DFT results

At the DFT-HSE06 level, an interstitial Na atom (Na_i) in cubic diamond (C) (charge +1) (remark: from a small supercell, whose images affect the defect strongly) shows a d(Na–C) for the 4 closest C atoms of 1.71 Å, a spring constant along the Na–C axis for each of the 4 nearest C atoms of 29.3 eV/Å², an interatomic distance r between Na and its 5th–10th closest C atoms of 1.89 Å and a Na–C stretching force constant for the 5th to 10th nearest C atoms of 15.8 eV/Å².